First-principles data

rev-vdW-DF2 predicts that orthorhombic TiSe$_3$ [#63] (remark: without LO-TO splitting) has a highest phonon wavenumber at q = 0 (without LO–TO splitting) of 314 cm⁻¹.
EAM (force field) predicts that rhombohedral Ni$_2$AgAl$_4$ [#160] (remark: doubtful: it relaxed to a cell whose proportions differ from the given one's by over 8%; without LO-TO splitting) has a highest phonon wavenumber at q = 0 (without LO–TO splitting) of 294 cm⁻¹.
PET-OMat-S (machine-learned potential) predicts that triclinic Ag$_3$Ga$_2$FeSeS$_5$ [#1] (remark: without LO-TO splitting) has a highest phonon wavenumber at q = 0 (without LO–TO splitting) of 343 cm⁻¹.
PET-OMAD-S (machine-learned potential) predicts that rhombohedral Nb$_3$Mo$_3$GaGe [#146] (remark: without LO-TO splitting) has a highest phonon wavenumber at q = 0 (without LO–TO splitting) of 243 cm⁻¹.
MACE-MPA-0 (machine-learned potential) gives cubic LiNbRhGa [#216] (remark: without LO-TO splitting) a highest phonon wavenumber at q = 0 (without LO–TO splitting) of 425 cm⁻¹.
DFT-PBEsol predicts that Cd2GeS4 [I-42m] (remark: without LO-TO splitting) has a highest phonon wavenumber at q = 0 (without LO–TO splitting) of 393 cm⁻¹.
DFT-PBEsol gives hexagonal MoCo$_7$ [#187] (remark: without LO-TO splitting) a highest phonon wavenumber at q = 0 (without LO–TO splitting) of 299 cm⁻¹.
SevenNet-0 (machine-learned potential) predicts that orthorhombic TiNb$_6$C$_2$N$_5$ [#44] (remark: without LO-TO splitting) has a highest phonon wavenumber at q = 0 (without LO–TO splitting) of 560 cm⁻¹.